crystal	system	method	remark	result
a regular O atom near the interface of SiO2 on Si0.75Ge0.25(001) strained to Si	0.5 Å into the amorphous SiO2 from interface 1, total charge +1, reaction: H in a bond of the channel → H on the interface's O	HISS	one path at one site in one model; not checked against measurements	reverse barrier 1.48 eV
1L-SnS2 on polar 1L-CuGaP2Se6	commensurate √3×√3/1×1 stack, 30° relative rotation, matching strain applied to the polar layer, its dipole moment directed away from SnS2, which faces its copper-free side	HSE06 on r2SCAN+rVV10 geometries	not checked against measurements	ΔEv (SnS2 edge minus polar-layer edge) -0.993 eV; E_VBM(SnS2) − E_vac(below the polar layer) -7.024 eV; CB offset of SnS2 measured from the polar layer's CB edge -0.306 eV; SnS2 CB edge vs. vacuum below the polar layer -4.518 eV